According to r²SCAN+rVV10 on rev-vdW-DF2 geometries, an ordered monolayer of the carboxylic acid C5H10O2 (R-COOH → RCOO* + ½ H2, R = butyl) on bare Ru(0001) (5.29 molecules per nm², 1 per cell) (remark: this kind of calculation missed its lab check; such changes were mostly too negative) has a change in work function after coating (Δφ) of -1.86 eV.
At the B2GP-PLYP-D3(BJ)//ωB97X-D3(BJ) level, the gas-phase dissociative electron attachment e⁻ + OPh → Ph⁻ + O (parent molecule: phenoxyl radical) (remark: not checked against measurements; spin-contaminated) shows a reaction threshold energy from thermochemistry at 0 K of 4.14 eV.